DFT results

Q: What does r2SCAN meta-GGA give for C substituting for Si at the coincidence interface of C54 TiSi<sub>2</sub>(001) with Ru(0001) (one solute atom per 0.79 nm², matched at 1:3 surface cells, rotated by 29.9°, Ru strained by 2% and 1.4%, with a the shortest axis and c the longest) (remark: not checked against measurements; an idealized interface, with no sites tried inside the Ru; the solute relaxes over 1 Å off that site)?
A: The segregation energy from its most stable form, off the lattice sites beside an empty Si site, in bulk TiSi2 (negative if bound) (most stable site) is -0.54 eV.